Simulation summary

According to HSE06 hybrid DFT, a near-interface Si dangling bond with two Si neighbours and one O neighbour in La:HfO₂/SiO₂/Si(001) (0.5 Å into the Si from interface 1, the upper (001) face of Si against SiO2, total charge +1, reaction: Si-H → bare Si + H in a nearby bond) (remark: one path at one site in one model; this method missed its lab check) has a relative energy of the transition state, referenced to the neutral passivated site and a Si VBM hole of 2.52 eV and a FS energy w.r.t. neutral passivated site + h⁺ at E_VBM(Si) of 1.95 eV.